Calculations on an O atom (of a hydroxyl; neighbours Zn at 2.09 Å (which has 4 O), Zn at 2.11 Å (4 O), In at 2.26 Å (6 O); H at 0.975 Å; 0.98 Å from the defect) at interstitial H (charge +1; as a hydroxyl; nearest metals Zn at 2.4 Å, In at 2.5 Å, Zn at 2.6 Å, Ga at 3.3 Å and Ga at 3.7 Å) in amorphous InGaZnO4 with a low mass density of 4.75 g cm⁻³ with DFT (r2SCAN) (remark: such values missed their lab check; a learned potential made the glass) yield a ¹⁷O quadrupolar coupling constant C_Q of -5.22 MHz and an EFG tensor asymmetry of 0.45.
With DFT (r2SCAN), we obtain for an O atom (bonded to 2 In, 1 Ga and 1 Zn; 2.62 Å from the defect) at interstitial H (charge -1; as H on metal; nearest metals Zn at 1.6 Å, Ga at 1.8 Å, In at 3.0 Å, Zn at 3.5 Å and In at 3.5 Å) in amorphous In-Ga-Zn oxide (In:Ga:Zn = 2:1:2) (remark: such values missed their lab check; a learned potential made the glass; usually not the lowest form at this charge; includes a lasting rearrangement of the glass) a ¹⁷O quadrupolar coupling constant C_Q of 2.31 MHz and an EFG tensor asymmetry of 0.21.
With LAK on r2SCAN geometries, we obtain for an O atom (bonded to 1 In and 2 Ga at 1.82 to 2.11 Å) in amorphous In-Ga-O with In:Ga = 1:1 (quenched sample no. 1, free of defects) (remark: such values missed their lab check; a learned potential made the glass) a ¹⁷O quadrupolar coupling constant C_Q of 5.92 MHz.
Calculations on an O atom (bonded to 3 In and 1 Ga; 3.57 Å from the defect) at an O vacancy (charge +2; the missing O was bonded to 3 In and 1 Ga; nearest metals Ga at 1.9 Å, In at 2.3 Å, In at 2.5 Å, In at 2.5 Å and In at 3.4 Å) in amorphous In-Ga-O with In:Ga = 3:1 with LAK on r2SCAN geometries (remark: such values missed their lab check; a learned potential made the glass; includes a lasting rearrangement of the glass) yield a ¹⁷O quadrupolar coupling constant C_Q of -1.81 MHz.
With DFT (r2SCAN), we obtain for an O atom (bonded to 1 In, 1 Ga and 2 Zn; 3.17 Å from the defect) at an O vacancy holding two H (charge 0; as two H on metals; the missing O was bonded to 1 In, 2 Ga and 1 Zn; nearest metals Zn at 1.9 Å, Ga at 2.0 Å, In at 2.2 Å, Ga at 3.0 Å and Ga at 3.2 Å) in In-Ga-Zn oxide (amorphous, 1:2:1 metal atomic ratio) (remark: such values missed their lab check; a learned potential made the glass; includes a lasting rearrangement of the glass) a ¹⁷O quadrupolar coupling constant C_Q of 2.91 MHz and an EFG tensor asymmetry of 0.38.
With DFT (r2SCAN), we obtain for an O atom (bonded to 4 Zn; 2.95 Å from the defect) at an O vacancy holding one H (charge +1; as H on metal; the missing O was bonded to 1 In and 3 Zn; nearest metals Zn at 1.9 Å, Zn at 2.0 Å, In at 2.3 Å, Zn at 2.4 Å and Zn at 3.1 Å) in amorphous In-Zn-O with In:Zn = 1:3 (remark: such values missed their lab check; a learned potential made the glass) a ¹⁷O quadrupolar coupling constant C_Q of -1.85 MHz and an EFG tensor asymmetry of 0.41.
Calculations on an O atom (bonded to 2 Ga and 1 Zn; 2.47 Å from the defect) at an O vacancy holding one H (charge -1; as H on metal; the missing O was bonded to 2 In and 1 Ga; nearest metals Ga at 1.8 Å, In at 1.8 Å, In at 2.0 Å, Ga at 3.2 Å and Ga at 3.2 Å) in In-Ga-Zn oxide (amorphous, 1:3:2 metal atomic ratio) with HSE06 on r2SCAN geometries (remark: such values missed their lab check; a learned potential made the glass; it may ionize in a larger cell; metals trap two of the electrons, and in HSE06 such forms are almost never as stable as charge +1) yield a ¹⁷O quadrupolar coupling constant C_Q of 5.76 MHz.
With LAK on r2SCAN geometries, we obtain for an O atom (bonded to 1 In and 3 Zn; 2.77 Å from the defect) at an O vacancy holding two H (charge 0; as two H on metals; the missing O was bonded to 2 In and 2 Zn; nearest metals Zn at 1.9 Å, In at 2.1 Å, In at 2.2 Å, Zn at 3.0 Å and Zn at 3.3 Å) in amorphous In-Zn-O with In:Zn = 1:2 (remark: such values missed their lab check; a learned potential made the glass) a ¹⁷O quadrupolar coupling constant C_Q of 2.20 MHz.